First-principles data

- InCuHfS3 [P21/m, No. 11]: PBEsol hole mass (harmonic mean over directions) 0.424 m_e
- TaNbW6 [P4/mmm, No. 123], point defect Hf_Ta, 1 in every 4 substituted: PBEsol substitution energy 0.42 eV
- Sr2Zn6Ga3 [P-62m], (10-10) surface, 20.0 Å film: r²SCAN+D3(BJ)-ATM work function 3.22 eV
- Hf5Ir3 [P63/mcm], Zr substituting for Hf (8-fold site), 1 in 20: TM (remark: doubtful: it includes the strain energy of another functional's geometry) substitution energy 0.14 eV